Simulation summary

Formula & Case & Theory & Remark & Result \\
\hline
trigonal SrGe$_2$ & r2SCAN-optimized geometry & PBEsol + Boltzmann transport with a constant relaxation time & the same calculation in r2SCAN missed its lab check on Hall coefficients for a constant mean free path; the mean Hall coefficient's sign depends on the scattering that is assumed; so anisotropic that a polycrystal's value can lie far from the mean & ordinary low-field Hall coefficient R$_H$ for B ∥ a at 295 K (negative for electrons) 28.0 ×10⁻¹⁰ m³/C; ordinary weak-field Hall coefficient at 295 K with the field along the c axis (negative for electron-like carriers) 11.3 ×10⁻¹⁰ m³/C; ordinary R$_H$ at 295 K (low-field limit, directional average, negative if electron-like) 22.4 ×10⁻¹⁰ m³/C \\
C replacing one Ni atom at a depth of 3.8 Å in Ni-terminated δ-Ni$_2$Si(100) & axis convention b < a < c, C relaxes away from the substitutional site & rev-vdW-DF2 & this method missed its lab check on pure metals; the clean slab may be magnetic & substitutional defect formation energy E$_f$ (μ_C from gas-phase CH$_4$ minus 2 H$_2$, μ_Ni from the ferromagnetic elemental solid) 3.91 eV \\
wurtzite-structure Al$_{0.83}$Sc$_{0.17}$N with 4.17% of its cation sites occupied by La & zero pressure, single Al$_{38}$Sc$_8$La$_2$N$_{48}$ SQS realization, lowest switching path found with all atoms free to move independently, 48 f.u. & r2SCAN+rVV10 & not checked against measurements & ferroelectric switching barrier 68.5 meV per formula unit \\
RuO(OH)(ads) → RuO(ads) + OH(ads) on Ru(10$\bar{1}$1) & - & RPBE//rev-vdW-DF2 & this method puts whole depositions too far uphill & reaction energy at infinite separation of the adsorbed species 0.21 eV \\